Computed values

According to r2SCAN+rVV10, Hf2In2N (P63/mmc) has a ρ of 10.81 g/cc, a cohesive energy of 5.63 eV/atom and a D(E<sub>F</sub>) of 0.372 per eV per atom.
According to r2SCAN+rVV10, Ge<sub>17</sub>Se<sub>2</sub> (R-3m, #166) has a volume of 23.1 Å^3/atom.